{"formula": "(-111)-oriented monoclinic HfO2 after surface hydroxylation (2.3 × 10¹⁴ terminal and 2.3 × 10¹⁴ bridging OH groups/cm²)", "case": "C atom (in C3H5O2; bonded to 3 H and C) of reacted EtCOOH (split into C3H5O2 (on Hf) and H (on O)), surface concentration Γ = 0.76 nm⁻²", "xc": "PBEsol ΔSCF on r2SCAN+rVV10 geometries", "remark": "its lab check passed, but had no case like this; other products may be lower", "EB(C 1s) (adsorbate-free surface E_vac = 0, calibrated to one experimental line) [eV]": 290.26}
{"formula": "amorphous SiO2 bearing 4.1 OH groups per square nanometer", "case": "C atom (in a molecule with no bond to the surface; bonded to H and 2 C; one of 4 alike) of intact adsorbed benzotriazole, surface concentration Γ = 0.69 nm⁻²", "xc": "PBEsol ΔSCF on r2SCAN+rVV10 geometries", "remark": "its lab check passed, but had no case like this; one small patch, and a learned potential made the glass; the surface is metastable, as it has a lower form", "EB(C 1s) (adsorbate-free surface E_vac = 0, calibrated to one experimental line) [eV]": 290.06}
{"formula": "bare Ru(0001)", "case": "C atom (bonded to H, C and S, and to Ru of the surface; one of 2 alike) of intact adsorbed thiophene, coverage 0.99 per nm²", "xc": "RPBE ΔSCF on r2SCAN+rVV10 geometries", "remark": "its lab check passed, but had no case like this; at best metastable, as a reacted form is lower", "Fermi-referenced C 1s XPS binding energy calibrated to a single measured peak [eV]": 284.47}
{"formula": "bare RuAl(110)", "case": "C atom (in C4F3; bonded to C, and to 2 Ru and Al of the surface) of reacted hexafluorobutadiene (split into 3 × F (on Al and Ru) and C4F3 (on Al and Ru)), coverage 1.00 per nm²", "xc": "RPBE ΔSCF on r2SCAN+rVV10 geometries", "remark": "its lab check passed, but had no case like this; other products may be lower", "Fermi-referenced C 1s XPS binding energy calibrated to a single measured peak [eV]": 283.34}
{"formula": "Si(100)-(2×1) with two Cl atoms per dimer, one at each end", "case": "C atom (in C4H8O; bonded to H, O and C, and to Si of the surface) of reacted butanal (inserted into a surface Si-Si bond), surface concentration Γ = 0.85 nm⁻²", "xc": "PBEsol ΔSCF on r2SCAN+rVV10 geometries", "remark": "other products may be lower", "EB(C 1s) (adsorbate-free surface E_vac = 0, calibrated to one experimental line) [eV]": 290.81}
{"formula": "Mo(110), with half a layer of O in threefold hollows (2×1)", "case": "C atom (bonded to 3 H and C) of intact adsorbed MeCHO, coverage 0.89 per nm²", "xc": "r2SCAN ΔSCF on r2SCAN+rVV10 geometries", "Fermi-referenced C 1s XPS binding energy calibrated to a single measured peak [eV]": 284.18}
{"formula": "amorphous InGaZnO4 bearing 6.9 OH groups per square nanometer", "case": "C atom (in C6H18HfN3; bonded to 3 H and N; C-N 1.47 Å) of the adsorbed product of the step O-H* + Hf(NMe2)4 → O-Hf(NMe2)3* + HNMe2, surface concentration Γ = 0.86 nm⁻²", "xc": "r2SCAN ΔSCF on r2SCAN+rVV10 geometries", "remark": "its lab check passed, but had no case like this; one small patch, and a learned potential made the glass; the surface is metastable, as it has a lower form; the product may have lower forms", "EB(C 1s) (adsorbate-free surface E_vac = 0, calibrated to one experimental line) [eV]": 290.78}
{"formula": "bare Rh(111)", "case": "C atom (in C10H10Co2O4; bonded to O and Co, and to Rh of the surface) of reacted dicobalt hexacarbonyl tert-butylacetylene (split into C10H10Co2O4 (on Rh) and 2 × CO (on Rh)), coverage 1.01 per nm²", "xc": "RPBE ΔSCF on r2SCAN+rVV10 geometries", "remark": "its lab check passed, but had no case like this; other products may be lower", "Fermi-referenced C 1s XPS binding energy calibrated to a single measured peak [eV]": 285.33}